Computed values

Within r2SCAN, intermetallic V3CrIr4 (space group #65) is found to have a bulk modulus B_0 of 261 GPa.
KPuCl6 (potassium plutonium chloride) (space group #12) was studied in r²SCAN+rVV10, where its absolute value of the spin moment μ_S at the Pu site (SOC included) equals 2.95 μ_B.
Pr2CoPtO6 (praseodymium cobalt platinum oxide) (space group #14) was studied in r²SCAN+U, where its bulk/shear modulus ratio equals 3.21, its longitudinal wave speed c_L equals 5.44 km s⁻¹, its transverse elastic wave velocity v_t equals 2.55 km s⁻¹, its average acoustic velocity equals 2.87 km s⁻¹, its Debye temperature (Θ_D) equals 368 K and its minimum lattice thermal conductivity equals 1.1 W/(m K).
MnCr2WO8 (manganese chromium tungsten oxide) (space group #65) was studied in r²SCAN+U, where its bulk/shear modulus ratio equals 1.97, its longitudinal wave speed c_L equals 7.74 km s⁻¹, its transverse elastic wave velocity v_t equals 4.26 km s⁻¹, its average acoustic velocity equals 4.74 km s⁻¹, its Debye temperature (Θ_D) equals 653 K and its minimum lattice thermal conductivity equals 1.9 W/(m K).
Within r2SCAN, intermetallic PtAuZn2 (space group #25) is found to have an average interband contribution to Im(ε) in the 800–2500 nm range of 27.
Within r2SCAN, double perovskite LiSr2ReO6 (space group Fm-3m) is found to have an energy above the convex hull of 7 meV per atom, a cohesive energy per atom of 5.55 eV per atom, a crystallographic density D_x of 6.38 g/cm^3 and an E_form (SOC) of -2.565 eV per atom.
MgAs2 (space group P21/c) was studied in r²SCAN+rVV10, where its per-atom electron population of the occupied As(4s) states equals 1.7, its centre of gravity of the occupied As 4s states with respect to the top of the valence band equals -10.73 eV, its per-atom electron population of the occupied As(4p) states equals 3.9 and its centre of gravity of the occupied As 4p states with respect to the top of the valence band equals -2.77 eV.
Within r²SCAN+rVV10, TaAsPCl13 (space group #36) is found to have a centre of gravity of the occupied Cl 3p states with respect to the top of the valence band of -2.16 eV.